DFT results

According to r2SCAN meta-GGA, TbFeSi in I4$_{1}$md has a current spin polarization P (maximized over direction) of 11 %, a maximum altermagnetic spin splitting of 0.64 eV, a mean altermagnetic band splitting of 0.114 eV and an energy of the lowest non-altermagnetic order relative to the lowest altermagnetic order of 13.3 meV per magnetic atom.
According to r2SCAN+U, NiTaO$_{4}$ in I4$_{1}$md (remark: not an altermagnet) has a current spin polarization P (maximized over direction) of 0.00 %, a maximum altermagnetic spin splitting of 0.00 eV and a mean altermagnetic band splitting of 0.000 eV.
According to r2SCAN+U, Cu$_{2}$(BO$_{3}$)(NO$_{3}$) in C2 (remark: not an altermagnet) has a current spin polarization P (maximized over direction) of 0.00 %, a maximum altermagnetic spin splitting of 0.00 eV and a mean altermagnetic band splitting of 0.000 eV.
According to r2SCAN+U, NaLi$_{2}$Ni(CO$_{3}$)(PO$_{4}$) in P2$_{1}$ (remark: not an altermagnet) has a current spin polarization P (maximized over direction) of 0.00 %, a maximum altermagnetic spin splitting of 0.00 eV and a mean altermagnetic band splitting of 0.000 eV.
According to r2SCAN+U, ludwigite Ni$_{2}$MnO$_{2}$(BO$_{3}$) has a current spin polarization P (maximized over direction) of 0.00 %, a maximum altermagnetic spin splitting of 0.00 eV, a mean altermagnetic band splitting of 0.000 eV and an energy of the lowest non-altermagnetic order relative to the lowest altermagnetic order of -1.7 meV per magnetic atom.
At the r2SCAN+rVV10 level, Mn4CN in P4122 shows a current spin polarization P (maximized over direction) of 8 %.
At the r2SCAN+U+rVV10 level, vanadium diiodide in Pnnm (remark: not an altermagnet) shows a current spin polarization P (maximized over direction) of 0.00 %, a maximum altermagnetic spin splitting of 0.00 eV and a mean altermagnetic band splitting of 0.000 eV.
According to r2SCAN+U, GdMo16O44 in P1 (remark: not an altermagnet) has a current spin polarization P (maximized over direction) of 0.00 %, a maximum altermagnetic spin splitting of 0.00 eV and a mean altermagnetic band splitting of 0.000 eV.
At the r2SCAN+U level, ZrV$_{2}$O$_{6}$ in Cm (remark: not an altermagnet) shows a current spin polarization P (maximized over direction) of 0.00 %, a maximum altermagnetic spin splitting of 0.00 eV and a mean altermagnetic band splitting of 0.000 eV.
At the r2SCAN+U level, Na$_{2}$Ni$_{2}$(SO$_{4}$)$_{3}$ in C2/c (remark: not an altermagnet, but too close in energy to one to be ranked) shows a current spin polarization P (maximized over direction) of 0.00 %, a maximum altermagnetic spin splitting of 0.00 eV and a mean altermagnetic band splitting of 0.000 eV.
According to r2SCAN+U, silver cobalt aluminum fluoride (Ag2CoAlF7) in C2/c (remark: not an altermagnet) has a current spin polarization P (maximized over direction) of 0.00 %, a maximum altermagnetic spin splitting of 0.00 eV and a mean altermagnetic band splitting of 0.000 eV.
At the r2SCAN+U level, FeTiO$_{3}$F in Cc (remark: not an altermagnet, but too close in energy to one to be ranked) shows a current spin polarization P (maximized over direction) of 0.00 %, a maximum altermagnetic spin splitting of 0.00 eV and a mean altermagnetic band splitting of 0.000 eV.
At the r2SCAN meta-GGA level, dysprosium iron silicide (DyFe4Si2) in Pnnm (remark: not an altermagnet) shows a current spin polarization P (maximized over direction) of 0.00 %, a maximum altermagnetic spin splitting of 0.00 eV and a mean altermagnetic band splitting of 0.000 eV.
According to r2SCAN meta-GGA, CrVBO5 in C2/c (remark: not an altermagnet) has a current spin polarization P (maximized over direction) of 0.00 %, a maximum altermagnetic spin splitting of 0.00 eV and a mean altermagnetic band splitting of 0.000 eV.
According to r2SCAN meta-GGA, hexagonal FeSe in P63/mmc has a current spin polarization P (maximized over direction) of 0.00 %, a maximum altermagnetic spin splitting of 0.00 eV, a mean altermagnetic band splitting of 0.000 eV and an energy of the lowest non-altermagnetic order relative to the lowest altermagnetic order of -140.2 meV per magnetic atom.
According to r2SCAN+U, melanothallite (Cu$_{2}$OCl$_{2}$) (remark: not an altermagnet) has a current spin polarization P (maximized over direction) of 0.00 %, a maximum altermagnetic spin splitting of 0.00 eV and a mean altermagnetic band splitting of 0.000 eV.
At the r2SCAN meta-GGA level, Mn$_{2}$MoN$_{3}$ in Cm (remark: not an altermagnet) shows a current spin polarization P (maximized over direction) of 0.00 %, a maximum altermagnetic spin splitting of 0.00 eV and a mean altermagnetic band splitting of 0.000 eV.
At the r2SCAN meta-GGA level, O3-type sodium chromium disulfide shows a current spin polarization P (maximized over direction) of 0.00 %, a maximum altermagnetic spin splitting of 0.00 eV and a mean altermagnetic band splitting of 0.000 eV.
According to r2SCAN+U, NiCoFeO2(BO3) in Pbam has a current spin polarization P (maximized over direction) of 0.00 %, a maximum altermagnetic spin splitting of 0.00 eV, a mean altermagnetic band splitting of 0.000 eV and an energy of the lowest non-altermagnetic order relative to the lowest altermagnetic order of -0.1 meV per magnetic atom.
According to r2SCAN meta-GGA, CeCuSe$_{2}$ in P2$_{1}$/c (remark: not an altermagnet, but too close in energy to one to be ranked) has a current spin polarization P (maximized over direction) of 0.00 %, a maximum altermagnetic spin splitting of 0.00 eV and a mean altermagnetic band splitting of 0.000 eV.
According to r2SCAN+U+rVV10, molybdenum(IV) oxybromide in C2/c has a current spin polarization P (maximized over direction) of 0.00 %, a maximum altermagnetic spin splitting of 0.00 eV, a mean altermagnetic band splitting of 0.000 eV and an energy of the lowest non-altermagnetic order relative to the lowest altermagnetic order of -5.8 meV per magnetic atom.
According to r2SCAN+U, YCrSbO$_{6}$ in Cc (remark: not an altermagnet) has a current spin polarization P (maximized over direction) of 0.00 %, a maximum altermagnetic spin splitting of 0.00 eV and a mean altermagnetic band splitting of 0.000 eV.
According to r2SCAN+U, Ca$_{3}$Mn$_{2}$Si$_{4}$O$_{14}$ in C2/c (remark: not an altermagnet) has a current spin polarization P (maximized over direction) of 0.00 %, a maximum altermagnetic spin splitting of 0.00 eV and a mean altermagnetic band splitting of 0.000 eV.
According to r2SCAN meta-GGA, YCr$_{2}$ZrO$_{6}$ in P2$_{1}$ (remark: not an altermagnet) has a current spin polarization P (maximized over direction) of 0.00 %, a maximum altermagnetic spin splitting of 0.00 eV and a mean altermagnetic band splitting of 0.000 eV.
According to r2SCAN+U, spinel nickel germanate (remark: not an altermagnet) has a current spin polarization P (maximized over direction) of 0.00 %, a maximum altermagnetic spin splitting of 0.00 eV and a mean altermagnetic band splitting of 0.000 eV.
At the r2SCAN meta-GGA level, CuHgO2 in P21/c shows a current spin polarization P (maximized over direction) of 0.00 %, a maximum altermagnetic spin splitting of 0.00 eV, a mean altermagnetic band splitting of 0.000 eV and an energy of the lowest non-altermagnetic order relative to the lowest altermagnetic order of -5.3 meV per magnetic atom.
At the r2SCAN+U level, BaV$_{10}$O$_{17}$ in C2/c (remark: not an altermagnet) shows a current spin polarization P (maximized over direction) of 0.00 %, a maximum altermagnetic spin splitting of 0.00 eV and a mean altermagnetic band splitting of 0.000 eV.
According to r2SCAN meta-GGA, V2CoGeSb in P-6m2 has a current spin polarization P (maximized over direction) of 0.00 %, a maximum altermagnetic spin splitting of 0.28 eV and a mean altermagnetic band splitting of 0.025 eV.
At the r2SCAN+U level, manganic phosphate in C2/c shows a current spin polarization P (maximized over direction) of 0.00 %, a maximum altermagnetic spin splitting of 0.00 eV, a mean altermagnetic band splitting of 0.000 eV and an energy of the lowest non-altermagnetic order relative to the lowest altermagnetic order of -9.7 meV per magnetic atom.
At the r2SCAN+U level, MnScF$_{6}$ in C2/c (remark: not an altermagnet) shows a current spin polarization P (maximized over direction) of 0.00 %, a maximum altermagnetic spin splitting of 0.00 eV and a mean altermagnetic band splitting of 0.000 eV.
At the r2SCAN+U level, TiTcO4 in P21212 (remark: not an altermagnet) shows a current spin polarization P (maximized over direction) of 0.00 %, a maximum altermagnetic spin splitting of 0.00 eV and a mean altermagnetic band splitting of 0.000 eV.
At the r2SCAN+U level, Cu$_{3}$O$_{2}$ in I4$_{1}$/amd (remark: not an altermagnet) shows a current spin polarization P (maximized over direction) of 0.00 %, a maximum altermagnetic spin splitting of 0.00 eV and a mean altermagnetic band splitting of 0.000 eV.